Calculated properties

optB88-vdW run on Pd9CuBi2 [P4/mmm], antimony substitutional on bismuth (Sb(Bi)), 1/4 substitution (remark: doubtful: it includes the strain energy of another functional's geometry) finished: substitutional energy = -0.46 eV
HSE06 run on Rb2KV3Cl18 [Imm2] finished: theoretical bandgap energy = 1.88 eV
PBEsol run on Hf3Zr2N5 [Cm], neutral hafnium-on-zirconium antisite (Hf(Zr)) (site 1 of 2), 30-atom host supercell, chemical potentials taken from the elemental phases finished: formation enthalpy = -0.05 eV
LDA run on Ta3Pd2 [I4/mmm], neutral vacancy on the tantalum sublattice (V(Ta)) (next to 5 Pd and 9 Ta), supercell of 25 atoms, under palladium-rich conditions (remark: doubtful: it includes the strain energy of another functional's geometry) finished: formation enthalpy = 3.26 eV
optB86b-vdW run on La2Ni2Au [Cmmm] finished: N(E) within ~0.4 eV of EF = 0.789 states/eV per atom
r2SCAN run on Cs2ZnF5 [P4/mmm] finished: lattice parameter along the a axis = 6.423 angstrom, c = 4.138 angstrom
PBEsol run on LuPdAl [P-62m] (remark: doubtful) finished: N(E) within ~0.2 eV of EF = 0.611 states/eV per atom
HISS run on Mg4NiCu2 [R-3m] finished: theoretical bandgap energy = 0.00 eV
HSE06 run on K2AgCuTe2 [P-6m2], Ba substituting for K, 1 in 8 (remark: doubtful: it includes the strain energy of another functional's geometry) finished: substitutional energy = 0.06 eV
r2SCAN+SOC run on TaV2W3 [P4/mmm], (101) surface, 11.8 Å film finished: electron work function = 3.96 eV
PET-MAD-S 1.6+D3(BJ) (machine-learned potential) run on MgIn2SnAs4 [I-42m], zinc substitutional on magnesium (Zn(Mg)), 1/4 substitution finished: substitutional energy = 0.67 eV
r2SCAN run on Sc4Au3In [R-3m] finished: lattice parameter along the a axis = 4.840 angstrom, c = 23.75 angstrom
PET-OMat-S (machine-learned potential) run on NdAlH6(11-20) slab [R-3m], film thickness 15.7 Å finished: specific surface energy = 0.40 J/m^2
r2SCAN run on TaCrGaC(11-20) slab [P-3m1], film thickness 6.0 Å finished: electron work function = 3.89 eV
LDA run on Cd2HgSe2Te [Cm], (010) surface, 11.0 Å film finished: electron affinity χ = 4.83 eV
PBEsol+DMFT run on titanium trichloride [C2/c] finished: maximum long-time d-shell magnetic moment in the paramagnetic phase = 0.949 μB, largest equal-time local magnetic moment of any d shell = 1.419 μB
HSE06 run on Ti2NbRu6Al3 [P-3m1], manganese substitutional on niobium (Mn(Nb)), 1/4 substitution finished: substitutional energy = 1.62 eV
r2SCAN run on MgCu3Ga2 [P63/mmc] finished: N(E) within ~0.4 eV of EF = 0.274 states/eV per atom
r2SCAN run on Li4NpO5 [I4/m] finished: maximum site-projected spin moment = 1.244 μB
HSE12s run on Ti2Al(10-10) slab [P63/mmc], film thickness 3.9 Å finished: N(E) within ~0.2 eV of EF = 1.202 states/eV per atom
r2SCAN run on SrNiGe3(100) slab [I4mm], film thickness 6.5 Å finished: specific surface energy = 0.84 J/m^2
vdW-DF2 run on La2PtSe(11-20) slab [P63/mmc], film thickness 10.3 Å finished: N(E) within ~0.2 eV of EF = 0.770 states/eV per atom
PBEsol run on Hf2CSb [R-3m], (11-20) surface, 8.5 Å film finished: specific surface energy = 1.92 J/m^2
HSE06 run on Pt4NiAu [P4/mmm] finished: theoretical bandgap energy = 0.00 eV